{"compound": "amorphous Al59Zr41 oxide", "method": "r2SCAN+rVV10", "remark": "a learned potential made the glass; this method failed its lab check; its conductivities tend to be low", "Allen-Feldman thermal conductivity at 300 K [W/(m·K)]": 1.15, "thermal diffusivity α at 300 K [mm²/s]": 0.459}
{"compound": "non-crystalline Ge28Se49Si23", "method": "r2SCAN+rVV10", "remark": "a learned potential made the glass; this method failed its lab check; its conductivities tend to be low", "Allen-Feldman thermal conductivity at 300 K [W/(m·K)]": 0.180, "thermal diffusivity α at 300 K [mm²/s]": 0.131}
{"compound": "non-crystalline Zn0.6Sn0.32Al0.08O1.36", "method": "r2SCAN+rVV10", "remark": "a learned potential made the glass; this method failed its lab check; its conductivities tend to be low", "Allen-Feldman thermal conductivity at 300 K [W/(m·K)]": 0.791, "thermal diffusivity α at 300 K [mm²/s]": 0.304}
{"compound": "amorphous Si50B25Na25 oxide", "method": "r2SCAN+rVV10", "remark": "a learned potential made the glass; the cells have voids; this method failed its lab check; its conductivities tend to be low", "Allen-Feldman thermal conductivity at 300 K [W/(m·K)]": 0.678, "thermal diffusivity α at 300 K [mm²/s]": 0.376}
{"compound": "non-crystalline Ge8S55Sb19Te18", "method": "r2SCAN+rVV10", "remark": "a learned potential made the glass; this method failed its lab check; its conductivities tend to be low", "Allen-Feldman thermal conductivity at 300 K [W/(m·K)]": 0.165, "thermal diffusivity α at 300 K [mm²/s]": 0.125}
{"compound": "an amorphous solid of 34.0% Si, 66.0% Te by atoms", "method": "r2SCAN+rVV10", "remark": "a learned potential made the glass; this method failed its lab check; its conductivities tend to be low", "Allen-Feldman thermal conductivity at 300 K [W/(m·K)]": 0.119, "thermal diffusivity α at 300 K [mm²/s]": 0.111}
{"compound": "non-crystalline Hf0.61Zr0.32Y0.07O1.965", "method": "r2SCAN+rVV10", "remark": "a learned potential made the glass; this method failed its lab check; its conductivities tend to be low", "Allen-Feldman thermal conductivity at 300 K [W/(m·K)]": 0.888, "thermal diffusivity α at 300 K [mm²/s]": 0.347}
{"compound": "non-crystalline Hf0.76Al0.12Zr0.12O1.94", "method": "r2SCAN+rVV10", "remark": "a learned potential made the glass; this method failed its lab check; its conductivities tend to be low", "Allen-Feldman thermal conductivity at 300 K [W/(m·K)]": 0.879, "thermal diffusivity α at 300 K [mm²/s]": 0.340}
{"compound": "non-crystalline Si0.61Li0.25B0.14O1.555", "method": "r2SCAN+rVV10", "remark": "a learned potential made the glass; this method failed its lab check; its conductivities tend to be low", "Allen-Feldman thermal conductivity at 300 K [W/(m·K)]": 0.911, "thermal diffusivity α at 300 K [mm²/s]": 0.472}
{"compound": "non-crystalline C0.69Si0.31 (2.896 g/cm3)", "method": "r2SCAN+rVV10", "remark": "a learned potential made the glass; this method failed its lab check; its conductivities tend to be low", "Allen-Feldman thermal conductivity at 300 K [W/(m·K)]": 1.26, "thermal diffusivity α at 300 K [mm²/s]": 0.593}
{"compound": "non-crystalline O0.6Bi0.4", "method": "r2SCAN+rVV10", "remark": "a learned potential made the glass; this method failed its lab check; its conductivities tend to be low", "Allen-Feldman thermal conductivity at 300 K [W/(m·K)]": 0.456, "thermal diffusivity α at 300 K [mm²/s]": 0.242}
{"compound": "amorphous Sb47Ge15Te38", "method": "r2SCAN+rVV10", "remark": "a learned potential made the glass; this method failed its lab check; its conductivities tend to be low", "Allen-Feldman thermal conductivity at 300 K [W/(m·K)]": 0.162, "thermal diffusivity α at 300 K [mm²/s]": 0.131}
{"compound": "non-crystalline HfLaScOxNy (Hf:La:Sc = 51:29:20, O:N = 50:50)", "method": "r2SCAN+rVV10", "remark": "a learned potential made the glass; this method failed its lab check; its conductivities tend to be low", "Allen-Feldman thermal conductivity at 300 K [W/(m·K)]": 0.741, "thermal diffusivity α at 300 K [mm²/s]": 0.329}
{"compound": "amorphous Si55Ge45 oxide", "method": "r2SCAN+rVV10", "remark": "a learned potential made the glass; the cells have voids; this method failed its lab check; its conductivities tend to be low", "Allen-Feldman thermal conductivity at 300 K [W/(m·K)]": 0.690, "thermal diffusivity α at 300 K [mm²/s]": 0.409}
{"compound": "non-crystalline Zn0.61In0.33W0.06O1.285", "method": "r2SCAN+rVV10", "remark": "a learned potential made the glass; this method failed its lab check; its conductivities tend to be low", "Allen-Feldman thermal conductivity at 300 K [W/(m·K)]": 0.743, "thermal diffusivity α at 300 K [mm²/s]": 0.286}
{"compound": "non-crystalline Zn0.4In0.28Hf0.18Ge0.14O1.46", "method": "r2SCAN+rVV10", "remark": "a learned potential made the glass; this method failed its lab check; its conductivities tend to be low", "Allen-Feldman thermal conductivity at 300 K [W/(m·K)]": 0.745, "thermal diffusivity α at 300 K [mm²/s]": 0.289}